Simulation summary

The reaction N-Hf(NEtMe)3* + NH3 + NH3 → N-Hf(NH2)(NEtMe)2* + HNEtMe + NH3 (co-reactant's ligand exchange; following N-H* + Hf(NEtMe)4 → N-Hf(NEtMe)3* + HNEtMe; the grafted Hf is bonded to one NH and one NH2 of the surface) on β-Si3N4(0001) bearing 6.0 NH2 groups and 6.0 NH groups per nm² (in-plane supercell area 1.50 nm²) was studied in r2SCAN+rVV10, where its length of the new Hf-N bond in the product equals 2.03 Å.
interstitial Ir in amorphous HfO2 (charge state +3, E_F at midgap, averaged over the lowest-energy site of each cell) was studied in DFT-r2SCAN (remark: not checked against measurements; a learned potential made the glass; the glass settled further in some cells), where its solution energy (against bulk Ir) equals 3.95 eV and its solution energy (against a free Ir atom) equals -3.16 eV.
The reaction SiCl2(g) → SiCl2* (addition to dangling bonds; the Si atom bridges the two sites) at two bonded surface atoms (bare Si and bare C) on otherwise hydrogen-covered 4H-SiC(11-20) (in-plane supercell area 1.07 nm²) was studied in ωB97M-V//r2SCAN+rVV10 (remark: not checked against measurements), where its reaction energy (from the separated reactants to the product) equals -2.02 eV.
A Zn atom (bonded to 4 O; 2.24 Å from the defect) at interstitial H (charge +1; as a hydroxyl; nearest metals Zn at 2.2 Å, Ga at 2.5 Å, Ga at 2.8 Å, Zn at 2.8 Å and In at 3.0 Å) in a-In–Ga–Zn–O with cation ratio In:Ga:Zn = 3:1:2 was studied in HSE06 on r2SCAN geometries (remark: such values missed their lab check; a learned potential made the glass; the sign means little, as η is near 1), where its quadrupole coupling C_Q of ⁶⁷Zn equals -19.5 MHz.